Q: What does r²SCAN give for a neutral native sodium interstitial in rhombohedral NaBr (sodium bromide) in R-3m (Br-rich chemical potentials, 32 atoms per supercell, biaxial ε∥ = +1.5% in (111)) (remark: doubtful: it includes the strain energy of another functional's geometry)?
A: The formation energy is 5.9 eV.

Q: What does PET-OMat-S+D3(BJ) (machine-learned potential) give for a neutral magnesium vacancy in tetragonal ordered MgS0.5Se0.5 in P-4m2 (relative to the pure elements, supercell of 32 atoms)?
A: The formation energy is 5.3 eV.

Q: What does r²SCAN give for a neutral N vacancy in Nb2CN in R-3m (28-atom cell, from the pure elements)?
A: The formation energy is 1.7 eV.

Task: estimate the GGA-PBE result for a neutral native oxygen interstitial in monoclinic MgZn2O3 in P21 (relative to the pure elements, supercell of 24 atoms) (remark: doubtful: it includes the strain energy of another functional's geometry).
Answer: formation energy 2.0 eV

Task: estimate the r²SCAN result for a neutral aluminum vacancy (10-fold site) in monoclinic La3Al11 in C2/m (28-atom host supercell, Al-rich regime).
Answer: formation energy 1.1 eV

Task: estimate the rev-vdW-DF2 result for a neutral molybdenum vacancy in hexagonal SnMoS4 in P-6m2 (in-plane strain: +2.4% biaxial, plane: (0001), cell size: 24 atoms, μi = μi(pure element)).
Answer: formation energy 5.4 eV

Task: estimate the GGA-PBEsol result for a neutral As-on-P antisite (next to 4 Al) in InAl4P3As2 in R3m (40-atom cell, from the pure elements) (remark: doubtful: it includes the strain energy of another functional's geometry).
Answer: formation energy 0.2 eV

Q: What does GGA-PBE give for a neutral Te vacancy (next to 3 Ni) in PtNiTe2 in R3m (under +1.5% of biaxial strain in the (0001) plane, 28-atom cell, from the pure elements) (remark: doubtful: it includes the strain energy of another functional's geometry)?
A: The formation energy is 1.5 eV.

Task: estimate the GGA-PBE result for a neutral O interstitial in MoN in P63/mmc (32-atom cell, N-rich).
Answer: formation energy 2.6 eV

Q: What does GGA-PBEsol give for a neutral native copper interstitial in CuAu-ordered copper indium selenide (relative to the pure elements, supercell of 32 atoms)?
A: The formation energy is 1.6 eV.

Task: estimate the optB88-vdW result for a neutral C interstitial in R8 Si in R-3 (32-atom cell, from the pure elements) (remark: doubtful: it includes the strain energy of another functional's geometry).
Answer: formation energy 2.3 eV

Q: What does PBE+D3(BJ) give for neutral antisite sulfur on the platinum sublattice (site 1 of 3) in trigonal Pt3SSe5 in P3m1 (relative to the pure elements, supercell of 36 atoms)?
A: The formation energy is 2.0 eV.

Q: What does r2SCAN+D3(BJ)-ATM give for a neutral indium vacancy in luzonite-type In0.25Ga0.75As (relative to the pure elements, supercell of 32 atoms) (remark: doubtful: it includes the strain energy of another functional's geometry)?
A: The formation energy is 3.7 eV.

Q: What does GGA-PBE give for a neutral nitrogen vacancy (next to 3 Ge) in rhombohedral ordered Ge1.5Si1.5N4 in R3 (relative to the pure elements, supercell of 28 atoms) (remark: doubtful: it includes the strain energy of another functional's geometry)?
A: The formation energy is 2.0 eV.

Task: estimate the GGA-PBEsol result for a neutral Pt-on-Ru antisite in Ru3Pt in Pm-3m (32-atom cell, Pt-rich) (remark: doubtful).
Answer: formation energy -0.1 eV

Q: What does GGA-PBEsol give for neutral antisite gallium on the beryllium sublattice in trigonal Be2GaTi3 in P-3m1 (relative to the pure elements, supercell of 36 atoms)?
A: The formation energy is -0.5 eV.

Q: What does GGA-PBE give for neutral antisite tellurium on the selenium sublattice in a sheet of HfSeTe (relative to the pure elements, supercell of 48 atoms) (remark: doubtful: it includes the strain energy of another functional's geometry)?
A: The formation energy is 0.9 eV.

Q: What does GGA-PBE give for neutral antisite silicon on the germanium sublattice (site 1 of 5) in monoclinic ordered Si0.5Ge0.5 in Cm (30-atom host supercell, Ge-rich regime)?
A: The formation energy is -0.1 eV.

Task: estimate the GGA-PBEsol result for a neutral magnesium vacancy in rhombohedral ordered MgIn0.5Ga1.5O4 in R-3m (relative to the pure elements, supercell of 28 atoms).
Answer: formation energy 8.9 eV

Task: estimate the RPBE result for a neutral P-on-Se antisite (4-fold site) in NaPSe2 in C2/m (32-atom cell, from the pure elements) (remark: doubtful: it includes the strain energy of another functional's geometry).
Answer: formation energy 0.9 eV

Task: estimate the GGA-PBE result for a neutral O interstitial in CsKBr2 in R-3m (28-atom cell, from the pure elements).
Answer: formation energy 0.9 eV

Task: estimate the r²SCAN result for a neutral strontium vacancy (17-fold site) in monoclinic Sr3Zn4Sb4 in C2/m (relative to the pure elements, supercell of 33 atoms) (remark: doubtful: it includes the strain energy of another functional's geometry).
Answer: formation energy 1.6 eV

Task: estimate the r²SCAN result for a neutral interstitial lithium atom in rhombohedral ordered Sc0.75In0.25N in R-3m (relative to the pure elements, supercell of 32 atoms).
Answer: formation energy 2.7 eV

Q: What does r²SCAN give for a neutral Zn vacancy in ZnCr2O4 in I41/amd (28-atom cell, from the pure elements) (remark: doubtful)?
A: The formation energy is 4.4 eV.

Task: estimate the SevenNet-l3i5 (machine-learned potential) result for a neutral oxygen vacancy in cubic barium zirconium oxide in Pm-3m (relative to the pure elements, supercell of 35 atoms).
Answer: formation energy 6.2 eV

Q: What does PET-OMat-S (machine-learned potential) give for a neutral native phosphorus interstitial in orthorhombic In6P5As in C222 (relative to the pure elements, supercell of 24 atoms)?
A: The formation energy is 2.5 eV.

Task: estimate the r²SCAN result for a neutral tellurium vacancy (next to 3 Sc) in rhombohedral ScSbSeTe2 in R3m ((0001) biaxial strain ε = -1% (indexed on the ordered crystal's axes), 35 atoms per cell, elemental reference states) (remark: doubtful: it includes the strain energy of another functional's geometry).
Answer: formation energy 2.8 eV

Q: What does GGA-PBE give for a neutral silicon vacancy (next to 3 Ge and 1 Si) in rhombohedral ordered Ge0.25Si0.75 in R3m (28-atom host supercell, Si-rich regime)?
A: The formation energy is 2.8 eV.

Task: estimate the MACE-MPA-0 (machine-learned potential) result for neutral antisite indium on the antimony sublattice (next to 3 Al and 1 In) in trigonal InAl2Sb3 in P3m1 (relative to the pure elements, supercell of 24 atoms).
Answer: formation energy 1.2 eV

Q: What does vdW-DF-cx give for a neutral oxygen vacancy (site 3 of 8) in trigonal ordered Mg0.25Cd0.25Zn0.5O in P3m1 (relative to the pure elements, supercell of 48 atoms) (remark: doubtful: it includes the strain energy of another functional's geometry)?
A: The formation energy is 4.5 eV.

Q: What does PET-OMAD-S (machine-learned potential) give for a neutral Ti vacancy in TiNbC2 in R-3m (28-atom cell, from the pure elements)?
A: The formation energy is 7.1 eV.

Q: What does MACE-MPA-0 (machine-learned potential) give for a neutral S vacancy in defect chalcopyrite ZnGa2S4 in I-4 (35-atom cell, from the pure elements)?
A: The formation energy is 2.8 eV.